{"formula": "Sc2HfTaRu4", "sg": "R-3m", "xc": "r²SCAN", "formation energy [eV per atom]": -0.7}